* monoclinic Cu2GeS3(010) in Cc, half a plane of Cu2S2 termination above CuGeS2, from the bulk band edges: DFT-HSE06 E_vac − E_CBM 4.45 eV
* Sr5Ta4O15(0001) in P-3c1, Sr termination above 3 O, from the bulk band edges: DFT-HSE06 E_vac − E_CBM 1.32 eV
* Ba3In4O9(01-12) in R32, half a plane of BaO termination above O, from the bulk band edges: DFT-r2SCAN E_vac − E_CBM 2.18 eV
* CdZnO2(110) in Pna21, ZnO termination above ZnO, from the bulk band edges: DFT-r2SCAN E_vac − E_CBM 5.88 eV
* RbCrI3(001) in C2/c, Rb termination above 2 I, from the bulk band edges: DFT-HSE06 E_vac − E_CBM 3.09 eV
* BaIn2O4(001) in P21/c, O termination above BaIn2O2, from the bulk band edges: DFT-r2SCAN E_vac − E_CBM 3.67 eV
* MgV2O4 in I41/a, (110) surface, ending in half a plane of Mg over V2O4, pattern: 2 of 2 that end so, from the bulk band edges: r2SCAN+U E_vac − E_CBM 2.80 eV
* AgZn2InTe4(110) in I-42m, AgInTe2 termination above Zn2Te2, from the bulk band edges: DFT-HSE06 E_vac − E_CBM 3.90 eV